Calculated properties

LuTiN2 (space group R-3m), at the lattice parameters of YTiN2 / GGA-PBEsol / basal-plane ρλ 10.99 10⁻¹⁶ Ω m² / (ρλ)_c 9.861 10⁻¹⁶ Ω m²